First-principles data

According to PBEsol+DMFT, CoAg2CuSn4 (#156) has a computed VBM–CBM gap of 0.00 eV.
According to HSE, Hg3Cd2Se5 (#166) has a computed VBM–CBM gap of 0.00 eV.
At the r²SCAN level, CoPtAl2 (P21) shows a computed VBM–CBM gap of 0.00 eV.
According to WC, TaGe (Immm) has a computed VBM–CBM gap of 0.00 eV.
At the MS1 level, Mg5BeS3Se3 (#156) shows a computed VBM–CBM gap of 3.72 eV.
According to PBEsol+DMFT, MnPd4Pt (#12) ((001) in-plane biaxial strain of +3%, no out-of-plane cell relaxation) has a computed VBM–CBM gap of 0.00 eV.
At the r2SCANh level, Hf2SnS4Se2 (#156) shows a computed VBM–CBM gap of 1.41 eV.
At the PBEsol+DMFT level, Sc2TiO (#194) ((0001) in-plane biaxial strain of +2%, no out-of-plane cell relaxation) shows a computed VBM–CBM gap of 0.00 eV.